First-principles data

Within DFT (r2SCAN), a (001) slab of Y2Ge5 in Pmmn is found to have a surface energy σ of 1.00 J m-2. Within DFT (r2SCAN), the (210) surface of Ba8Ca3HgSe4O24 in Pm-3m is found to have a surface energy σ of 1.02 J m-2. A (110) slab of BaPd2Sn in Pnma was studied in DFT (r2SCAN), where its surface energy σ equals 0.79 J m-2. A (301) slab of AgCd8 in I4/mmm was studied in DFT (r2SCAN), where its surface energy σ equals 0.38 J m-2. Within DFT (r2SCAN), a (110) slab of Ca4TiN4 in P-1 is found to have a surface energy σ of 1.16 J m-2. The (001) surface of α-Cu3V2O8 in P-1 was studied in r2SCAN+U, where its surface energy σ equals 0.59 J m-2. A (01-12) slab of LiPd2Al3 in P-3m1 was studied in DFT (r2SCAN), where its surface energy σ equals 1.18 J m-2. A (100) slab of Li2Mo3Se4 in P-1 was studied in DFT (r2SCAN) (remark: may be polar), where its surface energy σ equals 0.56 J m-2. Within DFT (r2SCAN), a (041) slab of SnSi9 in Cc (remark: may be polar) is found to have a surface energy σ of 1.36 J m-2. A (131) slab of Na4ZnTeO6 in C2/m was studied in DFT (r2SCAN), where its surface energy σ equals 0.69 J m-2. A (01-18) slab of CaMgSn2N4 in R-3m was studied in r2SCAN+rVV10, where its surface energy σ equals 1.19 J m-2. A (010) slab of YScSe3 in Fddd was studied in r2SCAN+rVV10, where its surface energy σ equals 0.57 J m-2.